Computed values

| formula | system | theory | remark | result |
|---|---|---|---|---|
| ZnF2(110) with one added ZnF2 unit | ligand transfer F* + SiHCl(CH3)2 → Cl* + SiHF(CH3)2, which hands Cl to the added Zn atom (originally bonded to 5 F), 1.65 nm² cell | ωB97M-V//r2SCAN+rVV10 | not checked against measurements; the product has a lower form | reaction energy (from the separated reactants to the separated products) -0.46 eV; desorption energy of the gaseous product 1.08 eV |
| amorphous In-Ga-O with In:Ga = 1:5 | O atom (of a hydroxyl; neighbours Ga at 1.94 Å (which has 5 O), Ga at 2.02 Å (5 O); H at 0.974 Å; 0.97 Å from the defect) at interstitial H (charge +1; as a hydroxyl; nearest metals Ga at 2.4 Å, Ga at 2.5 Å, Ga at 2.9 Å, In at 3.0 Å and Ga at 3.1 Å) | DFT-r2SCAN | such values missed their lab check; a learned potential made the glass; includes a lasting rearrangement of the glass | quadrupole coupling C_Q of ¹⁷O -5.86 MHz; field-gradient asymmetry η 0.69 |